formula & space group & case & functional & remark & E_seg at the site nearest the fault plane, negative for binding [eV] \\
\hline
Ru & #194 & Ru-site Ca at the energy barrier top for 1/3[1-100] shear on (0001) & PBEsol on r2SCAN geometries & not checked against measurements; the reference site may not be converged & -1.102 \\